Computed values

## Cd5ZnSe4Te2 in P3m1
DFT (r2SCAN) results
unit-cell edge length a: 4.378 Å
c: 21.60 Å

## NaSr2Ta3O9 in P-3m1, Sr_{Ta}⁰ (site 1 of 2), supercell size: 45 atoms, reference: pure elements
DFT (r2SCAN) results
remark: doubtful
ΔEf: 0.52 eV

## BaCaBiBr in R-3m, Br_{Bi}⁰, supercell size: 32 atoms, reference: pure elements
WC results
remark: doubtful: it includes the strain energy of another functional's geometry
ΔEf: 0.76 eV

## RhCoP in P4/nmm, (100) surface, 3.5 Å film
DFT (PBEsol) results
DOS within ~0.2 eV of EF: 1.002 states/eV per atom
spin polarisation in the vicinity of the Fermi level: -43.94 %
maximum spin magnetic moment on a single atom: 0.721 Bohr magnetons

## RuCoCu2Al6(11-20) surface in P3m1, slab thickness = 8.2 Å
WC results
remark: doubtful: it includes the strain energy of another functional's geometry
surface energy per unit area: 1.82 J/m^2

## Pt2Cu3Al4 in P2/m, neutral Pt vacancy (site 2 of 2), 36-atom cell
SG4 results
DOS within ~0.4 eV of EF: 0.365 states/eV per atom

## Sc3SnO in P4/mbm
hybrid DFT (HSE06) results
DOS within ~0.2 eV of EF: 0.419 states/eV per atom

## Mg3Ga2Al in Ibam
DFT (LDA) results
remark: doubtful: it includes the strain energy of another functional's geometry
heat of formation: -0.11 eV per atom

## Zr4InGe in P4/mcc, Cd_{In}, Cd doping level: 25%
r²SCAN+D3(BJ)-ATM results
DOS within ~0.4 eV of EF: 0.821 states/eV per atom

## SrRhCoSi2(1 0 0) surface in I-4m2, slab thickness = 8.0 Å
HISS results
theoretical VBM–CBM gap: 0.00 eV

## TlCrOsO6(11-20) surface in P312, slab thickness = 7.6 Å
PBEsol+DMFT results
theoretical VBM–CBM gap: 0.00 eV

## stannite Cu2CdGeSe4 in I-42m, Sc substituting for Cd, 1 in 5
DFT (r2SCAN) results
unit-cell edge length a: 5.785 Å
c: 11.08 Å
mean dopant-site bond length (CN = 4): 2.611 Å
volume change per atom: 0.396 %

## Sn3Te2S2 in P-1, Sb_{Te}, substituted fraction x = 1/10
DFT (PBEsol) results
substitutional energy: 0.65 eV

## LaFeSi2 in Cmcm
DFT (r2SCAN) results
remark: doubtful: it includes the strain energy of another functional's geometry
heat of formation: -0.55 eV per atom

## Pb2CdTe3 in Immm, (001) surface, 13.2 Å film
DFT (r2SCAN) results
IP: 4.65 eV

## Ti5Ru4Pd in P4/mmm
DFT (PBEsol) results
DOS within ~0.4 eV of EF: 0.638 states/eV per atom

## BaPdTe in P63/mmc, Y substituting for Ba, 1 in 8
r²SCAN+D3(BJ) results
substitutional energy: 1.59 eV

## ZnHfN2 in Fdd2
DFT (PBEsol) results
remark: doubtful: it relaxed to a cell whose proportions differ from the given one's by over 8%
optical transition energy (median): 5.875 eV

## Ca4Ag2Ga in R-3m, (10-11) surface, 8.8 Å film
DFT (PBEsol) results
DOS within ~0.2 eV of EF: 0.564 states/eV per atom

## Cs2MoOBr5(1 0 0) surface in I4mm, slab thickness = 7.5 Å
DFT (r2SCAN) results
magnetization M: 0.11 μ_B/atom

## ScAg8Zn2, (110) film, about 8 Å thick (on the ordered crystal's own axes), with Cu for the outermost Ag
DFT (r2SCAN) results
DOS within ~0.2 eV of EF: 0.427 states/eV per atom

## Ti2CSb(10-10) surface in P63/mmc, slab thickness = 11.1 Å
hybrid DFT (HSE06) results
theoretical VBM–CBM gap: 0.00 eV

## LaYS3(0 1 0) surface in P21/m, slab thickness = 11.9 Å
DFT (PBEsol) results
surface energy per unit area: 0.90 J/m^2

## Sr5Se4Te in I4/m, (001) surface, 6.3 Å film
hybrid DFT (HSE06) results
electron affinity χ: 1.87 eV

## Cu2C3S3 in P-1, Sb_{C} (site 1 of 3), substituted fraction x = 1/12
DFT (LDA) results
DOS within ~0.4 eV of EF: 0.274 states/eV per atom

## Ti2TaZn6 in P6/mmm
PET-MAD-S 1.6 (machine-learned potential) results
Hill shear modulus: 58.54 GPa
VRH Young's modulus: 148.2 GPa
single-crystal elastic constant C11: 190.1 GPa
single-crystal elastic constant C12: 51.73 GPa
single-crystal elastic constant C13: 76.60 GPa
single-crystal elastic constant C33: 158.1 GPa

## K3H2GeNO3 in P-1, V_{N}⁰, supercell size: 40 atoms, reference: pure elements
DFT (PBEsol) results
ΔEf: 3.15 eV

## HfZr3VN5 in I4mm
DFT (PBEsol) results
remark: not the ground state
transverse elastic wave velocity in the polycrystal: 4.231 km/s
θD from the mean sound velocity: 625.0 K

## GaSiO3 in P-31m, (11-20) surface, 9.4 Å film
PET-OMAD-S (machine-learned potential) results
surface energy per unit area: 1.18 J/m^2

## Pd8SbSe2(1 1 0) surface in C2/m, slab thickness = 7.7 Å
hybrid DFT (HSE06) results
theoretical VBM–CBM gap: 0.00 eV

## YAuSi in Pnma, O_{i}⁰, supercell size: 24 atoms, reference: pure elements
hybrid DFT (HSE06) results
remark: doubtful: it includes the strain energy of another functional's geometry
ΔEf: -3.32 eV

## BaFeP in P4/nmm, (101) surface, 10.6 Å film
DFT (PBEsol) results
average nearest-neighbor distance: 2.470 Å
height difference between the highest and lowest nuclei in the film: 9.411 Å
closest atom–atom distance: 2.148 Å